[DFT (r2SCAN)] YAuTl (space group P-62m, #189): E_f = -0.67 eV per atom
[r2SCAN+rVV10] CuMn2O5(OH) (space group Pmn21, #31): E_f = -1.54 eV per atom
[DFT (r2SCAN)] Ba3Ir4Pb4 (space group I-43m, #217): E_f = -0.31 eV per atom
[r2SCAN+rVV10] BaHgO2 (space group R-3m, #166): E_f = -1.80 eV per atom
[r2SCAN+rVV10] Li8NdC (space group I4/mmm): E_f = 0.06 eV per atom
[DFT (r2SCAN)] KPdSe (space group P63/mmc, #194): E_f = -0.76 eV per atom
[DFT (PBEsol)] SnIrS (space group P21/c, #14): E_f = -0.50 eV per atom
[r2SCAN+U] CrTiO4 (space group Cmmm, #65): E_f = -2.64 eV per atom
[r2SCAN+rVV10] VOsSb (space group F-43m, #216): E_f = -0.16 eV per atom
[DFT (r2SCAN)] Y2NiIr (space group Pmc21), no spin: E_f = -0.65 eV per atom
[hybrid DFT (HSE06)] CaBe4CdAs4 (space group P-3m1, #164): E_f = -0.42 eV per atom
[r2SCAN+U+rVV10] TlVCl3 (space group P63/mmc, #194): E_f = -1.46 eV per atom
[DFT (r2SCAN)] EuZnBiSb (space group I4/mmm, #139): E_f = -0.64 eV per atom
[r2SCAN+rVV10] KNaZnSn (space group Pmmn, #59): E_f = -0.19 eV per atom
[r2SCANh] Be4In5Ir3S16 (space group P-1, #2): E_f = -0.85 eV per atom
[DFT (r2SCAN)] ScRuGe (space group P-62m, #189): E_f = -0.85 eV per atom
[DFT (r2SCAN)] RbUBe4P4 (space group P4/mmm, #123): E_f = -0.62 eV per atom
[DFT (r2SCAN)] Mo3Ru3H4 (space group P3m1, #156): E_f = -0.03 eV per atom
[DFT (r2SCAN)] ScNi2BeZn2 (space group P6/mmm, #191): E_f = -0.36 eV per atom
[DFT (r2SCAN)] KMn2ScS4 (space group P-3m1, #164): E_f = -1.55 eV per atom
[DFT (r2SCAN)] BaSmIr (space group Pbcm): E_f = -0.53 eV per atom
[r2SCAN+U] FeOF (space group Pbca): E_f = -2.12 eV per atom
[DFT (r2SCAN)] Ba2CrF6 (space group I4/mmm, #139): E_f = -3.67 eV per atom
[DFT (r2SCAN)] TlYSe2 (space group R-3m): E_f = -1.60 eV per atom